First-principles data

When Li3 Na1 Si6 (space group Pnma) is calculated with r2SCAN, the ⟨V_Bader⟩(Na) is 9.8 Å^3, the ⟨V_Bader⟩(Li) is 3.8 Å^3 and the ⟨V_Bader⟩(Si) is 25.6 Å^3.
We ran r2SCAN+U on Mg1 O18 Sr6 W4 (space group P1) and found that its ⟨V_Bader⟩(Sr) is 17.1 Å^3, its ⟨V_Bader⟩(Mg) is 5.0 Å^3, its ⟨V_Bader⟩(W) is 9.7 Å^3 and its ⟨V_Bader⟩(O) is 15.1 Å^3.
We ran r2SCAN+rVV10 on Pb1 Rb2 S4 Sn2 (space group C2/m) and found that its ⟨V_Bader⟩(Rb) is 28.0 Å^3, its ⟨V_Bader⟩(Pb) is 24.3 Å^3, its ⟨V_Bader⟩(Sn) is 23.9 Å^3 and its ⟨V_Bader⟩(S) is 33.8 Å^3.
When Ag1 F1 O3 S1 (space group P21) is calculated with r2SCAN, the ⟨V_Bader⟩(Ag) is 19.9 Å^3, the ⟨V_Bader⟩(S) is 3.7 Å^3, the ⟨V_Bader⟩(O) is 15.2 Å^3 and the ⟨V_Bader⟩(F) is 14.2 Å^3.
When Ca6 Mg1 Sr1 (space group R-3m) is calculated with r2SCAN, the ⟨V_Bader⟩(Sr) is 30.8 Å^3, the ⟨V_Bader⟩(Ca) is 39.8 Å^3 and the ⟨V_Bader⟩(Mg) is 68.7 Å^3.
When Au1 Ge3 Ir4 La2 (space group P-4m2) is calculated with r2SCAN, the ⟨V_Bader⟩(La) is 20.2 Å^3, the ⟨V_Bader⟩(Ir) is 21.8 Å^3, the ⟨V_Bader⟩(Au) is 19.7 Å^3 and the ⟨V_Bader⟩(Ge) is 14.8 Å^3.
We ran r2SCAN+rVV10 on As4 Eu1 Na5 Ta1 (space group Cc) and found that its ⟨V_Bader⟩(Na) is 10.8 Å^3, its ⟨V_Bader⟩(Eu) is 22.1 Å^3, its ⟨V_Bader⟩(Ta) is 17.6 Å^3 and its ⟨V_Bader⟩(As) is 47.4 Å^3.
We ran r2SCAN on Au2 Rh1 Ti1 (space group P4/nmm) and found that its ⟨V_Bader⟩(Ti) is 9.7 Å^3, its ⟨V_Bader⟩(Rh) is 16.3 Å^3 and its ⟨V_Bader⟩(Au) is 18.9 Å^3.
When Rh2 Sc1 Sn1 (space group I4/mmm) is calculated with r2SCAN, the ⟨V_Bader⟩(Sc) is 9.8 Å^3, the ⟨V_Bader⟩(Rh) is 19.2 Å^3 and the ⟨V_Bader⟩(Sn) is 17.2 Å^3.
We ran r2SCAN on Ba1 Fe1 H8 Mn2 (space group P-3) and found that its ⟨V_Bader⟩(Ba) is 26.2 Å^3, its ⟨V_Bader⟩(Mn) is 11.2 Å^3, its ⟨V_Bader⟩(Fe) is 10.2 Å^3 and its ⟨V_Bader⟩(H) is 7.7 Å^3.
We ran r2SCAN on Ca2ScAg3 (space group P4/mmm) and found that its ⟨V_Bader⟩(Ca) is 15.0 Å^3, its ⟨V_Bader⟩(Sc) is 12.4 Å^3 and its ⟨V_Bader⟩(Ag) is 32.2 Å^3.
When As2 Ba1 Fe1 Rh1 (space group I-4m2) is calculated with r2SCAN, the ⟨V_Bader⟩(Ba) is 26.5 Å^3, the ⟨V_Bader⟩(Fe) is 12.9 Å^3, the ⟨V_Bader⟩(Rh) is 19.5 Å^3 and the ⟨V_Bader⟩(As) is 24.1 Å^3.